At the PBEsol on HSE06 geometries level, the (N_{O} + Sn_{Ga}) complex in GaInO4Zn in P2/m (Ga and Zn ordered in rows, charge +1, spin 1/2, on the O site with 2 Ga and 2 Zn at a mean 2.03 Å, about C1 symmetry, nucleus: In with 6 O at 2.13 to 2.25 Å, 3.31 Å from the atom with the most spin) (remark: the isotropic part lacks core polarization) shows a ¹¹⁵In isotropic hyperfine constant of -16.7 MHz and a b(¹¹⁵In) (A∥ = a + 2b) of -0.11 MHz.
At the HSE level, the (Si_{In} + O_{i}) complex in c-In2O3 (charge +2, spin 1/2, on the In site with 6 O at a mean 2.19 Å, about C1 symmetry, nucleus: In with 6 O at 2.10 to 2.31 Å, 3.22 Å from the atom with the most spin) (remark: the isotropic part lacks core polarization) shows a ¹¹⁵In isotropic hyperfine constant of -28.9 MHz and a b(¹¹⁵In) (A∥ = a + 2b) of 2.15 MHz.